Calculated properties

[Nb(C6H4O2)(C6H5O2)(OH)2(H2O)] in water (octahedral, singlet, ligand bound by 3 phenolic O, protonated at phenolic O; ligand, in any protonation state: catecholate) was studied in ωB97M-V/SMD//B3LYP-D4 with 12 explicit outer waters, where its sum of IAO charges on the outer-shell water molecules equals 0.21 e.
[Hf(C7H3NO4)(OH)2(H2O)2] in water (pentagonal bipyramidal, singlet, ligand bound by 2 carboxyl O and 1 ring N; ligand, in any protonation state: dipicolinate) was studied in ωB97M-V/SMD//B3LYP-D4 with 12 explicit outer waters, where its sum of IAO charges on the outer-shell water molecules equals 0.06 e.